Formula, Space group, Theory, Bulk modulus B0 [GPa]
BaSrRu2O6, P63/mmc, SevenNet-l3i5 (machine-learned potential), 120
Zr6In4AlGa, I4/mmm, DFT-PBEsol, 106
Hf3Ni2Ge3, Cmcm, DFT-HSE06, 166
MgPd5Ag4, P4/mmm, DFT-PBEsol, 143